DFT results

Formula & Space group & Method & Result \\
\hline
ZrVW$_4$ & F$\bar{4}$3m & PET-OMAD-S (machine-learned potential) & Hill-averaged shear modulus G$_H$ 84.75 GPa; polycrystalline Young's modulus (Hill) 225.8 GPa; C11 316.0 GPa; C12 177.7 GPa; C44 97.12 GPa; ν$_{VRH}$ 0.332 \\
CaAcGaO$_4$ & I4mm & PBEsol & Hill-averaged shear modulus G$_H$ 64.62 GPa; polycrystalline Young's modulus (Hill) 169.2 GPa; C11 232.6 GPa; C12 107.0 GPa; C13 118.0 GPa \\
LaMn2Sb2 & P-3m1 & PBEsol & Hill-averaged shear modulus G$_H$ 26.61 GPa; polycrystalline Young's modulus (Hill) 69.98 GPa; largest single-site spin moment (m$_{max}$) 3.506 μB; ν$_{VRH}$ 0.315; polycrystalline longitudinal sound velocity 3.858 km s⁻¹; transverse acoustic velocity v$_T$ in polycrystalline form 2.004 km s⁻¹ \\
Ga$_2$Al$_2$B$_3$P$_7$ & I$\bar{4}$m2 & PET-OMAD-S (machine-learned potential) & Hill-averaged shear modulus G$_H$ 63.73 GPa; polycrystalline Young's modulus (Hill) 160.0 GPa; C11 198.5 GPa; C12 43.04 GPa; C13 75.28 GPa; C33 201.3 GPa \\
Co$_7$Ge & Fm$\bar{3}$m & MACE-MPA-0 (machine-learned potential) & Hill-averaged shear modulus G$_H$ 86.16 GPa; polycrystalline Young's modulus (Hill) 225.9 GPa; C11 265.0 GPa; C12 166.7 GPa; C44 125.4 GPa; ν$_{VRH}$ 0.311 \\
Hf$_5$TiFe$_4$Ni$_2$ & I4/mmm & PET-OMat-S (machine-learned potential) & Hill-averaged shear modulus G$_H$ 56.50 GPa; polycrystalline Young's modulus (Hill) 151.0 GPa; highest Gamma-point phonon wavenumber of the calculated cell 240.0 cm⁻¹; alloy formation enthalpy from the P4/mmm parent compounds Hf$_3$Fe$_2$Ni and Ti$_3$Fe$_2$Ni 9.915 meV/atom; ν$_{VRH}$ 0.336; polycrystalline longitudinal sound velocity 4.430 km s⁻¹ \\
Cs2AuI & P4/mmm & SevenNet-l3i5 (machine-learned potential) & Hill-averaged shear modulus G$_H$ 4.56 GPa; polycrystalline Young's modulus (Hill) 12.18 GPa; C11 20.19 GPa; C12 7.91 GPa; C13 8.28 GPa; C33 22.31 GPa \\
HfPbO$_4$ & Pmmm & r2SCAN & Hill-averaged shear modulus G$_H$ 80.36 GPa; polycrystalline Young's modulus (Hill) 211.0 GPa; ν$_{VRH}$ 0.313; polycrystalline longitudinal sound velocity 5.599 km s⁻¹; transverse acoustic velocity v$_T$ in polycrystalline form 2.922 km s⁻¹ \\
Hf$_2$CSi & Pmn2$_1$ & PET-OMat-S (machine-learned potential) & Hill-averaged shear modulus G$_H$ 73.67 GPa; polycrystalline Young's modulus (Hill) 185.7 GPa; ν$_{VRH}$ 0.260; polycrystalline longitudinal sound velocity 4.725 km s⁻¹; transverse acoustic velocity v$_T$ in polycrystalline form 2.690 km s⁻¹; θ$_D$ from elastic constants 351.9 K \\
Ga$_5$AlN$_2$P$_4$ & P3m1 & PET-OMat-S (machine-learned potential) & Hill-averaged shear modulus G$_H$ 50.07 GPa; polycrystalline Young's modulus (Hill) 126.3 GPa; C11 150.8 GPa; C12 53.94 GPa; C13 46.55 GPa; C33 201.7 GPa \\
IrRh$_5$Si$_4$ & C2/m & MACE-MPA-0 (machine-learned potential) & Hill-averaged shear modulus G$_H$ 90.54 GPa; polycrystalline Young's modulus (Hill) 238.2 GPa; highest Gamma-point phonon wavenumber of the calculated cell 403.3 cm⁻¹; alloy formation enthalpy from the P$\bar{3}$m1 parent compounds Ir$_3$Si$_2$ and Rh$_3$Si$_2$ 2.209 meV/atom; ν$_{VRH}$ 0.315; polycrystalline longitudinal sound velocity 5.914 km s⁻¹ \\
BaCu$_2$In & Pmma & SevenNet-l3i5 (machine-learned potential) & Hill-averaged shear modulus G$_H$ 14.54 GPa; polycrystalline Young's modulus (Hill) 38.91 GPa; highest Gamma-point phonon wavenumber of the calculated cell 166.3 cm⁻¹; ν$_{VRH}$ 0.339; polycrystalline longitudinal sound velocity 3.005 km s⁻¹; transverse acoustic velocity v$_T$ in polycrystalline form 1.485 km s⁻¹ \\